Computed values

- Pb5S2Se3 in C2/m, neutral Cu interstitial, 30-atom cell, from the pure elements: revTPSS (remark: doubtful: it includes the strain energy of another functional's geometry) defect formation energy 1.36 eV
- trigonal Mo₂S₃Se₅Ta₂ in P3m1, #156, neutral point defect S_{Mo} (site 1 of 2), supercell size: 36 atoms, reference: pure elements: PET-OMat-S (machine-learned potential) (remark: doubtful: it includes the strain energy of another functional's geometry) defect formation energy 5.27 eV
- FeCo2 in P4/mmm, neutral Co vacancy (next to 8 Fe), 24-atom cell, Fe-rich: PBEsol defect formation energy 1.79 eV
- monoclinic SSe₇Ta₂W₂ in Pm, #6, neutral point defect Cuᵢ, supercell size: 24 atoms, reference: pure elements: BEEF-vdW (remark: doubtful: it includes the strain energy of another functional's geometry) defect formation energy 0.19 eV
- monoclinic GePt₂Si in P2₁/m, #11, neutral point defect Si_{Pt} (site 2 of 2), supercell size: 32 atoms, reference: pure elements: MACE-MPA-0 (machine-learned potential) defect formation energy 2.46 eV
- mercury indium sulfide thiospinel, neutral point defect S_{Hg}, supercell size: 28 atoms, reference: pure elements: PBEsol defect formation energy 1.76 eV
- cubic Cr₄MgMnSe₈ in F-43m, #216, neutral point defect V_{Cr}, supercell size: 28 atoms, reference: pure elements: r²SCAN defect formation energy 4.17 eV
- triclinic Sc₃Si₅ in P1, #1, neutral point defect V_{Sc} (8-fold site), 32-atom supercell, Si-rich conditions: r²SCAN defect formation energy 2.00 eV
- cubic Ir₇V in Fm-3m, #225, neutral point defect Vac_{Ir} (next to 12 Ir), 32-atom supercell, Ir-rich conditions: HSE06 (remark: doubtful: it includes the strain energy of another functional's geometry) defect formation energy 2.34 eV
- tetragonal GeRu₈Si₇ in P4/mmm, #123, neutral point defect V_{Si} (site 3 of 5), supercell size: 32 atoms, reference: pure elements: PET-OMat-S (machine-learned potential) defect formation energy 1.26 eV
- monoclinic CdMgO₃Zn in C2/m, #12, neutral point defect Cd_{Mg}, supercell size: 36 atoms, reference: pure elements: PET-OMat-S (machine-learned potential) defect formation energy 3.30 eV
- monoclinic BGa₃In₄P₈ in P2, #3, neutral point defect V_{In} (site 2 of 4), supercell size: 32 atoms, reference: pure elements: MACE-MPA-0 (machine-learned potential) defect formation energy 2.27 eV
- In4SnO8 in C2/m, neutral O vacancy (next to 4 In), 26-atom cell, from the pure elements: SevenNet-l3i5 (machine-learned potential) defect formation energy 3.61 eV
- tetragonal Nb₂Pd₉V in P4/mmm, #123, neutral point defect Vac_{Nb}, supercell size: 24 atoms, reference: pure elements: PET-OMat-S (machine-learned potential) defect formation energy 1.05 eV
- triclinic Ge₅Se₃Sn₂Te₄ in P1, #1, neutral point defect Te_{Sn} (next to 1 Se and 5 Te), supercell size: 28 atoms, reference: pure elements: WC (remark: doubtful: it includes the strain energy of another functional's geometry) defect formation energy 0.92 eV
- tetragonal GaRuScZr in P4mm, #99, neutral point defect Oᵢ, supercell size: 32 atoms, reference: pure elements: HSE06 (remark: doubtful: it includes the strain energy of another functional's geometry) defect formation energy -3.05 eV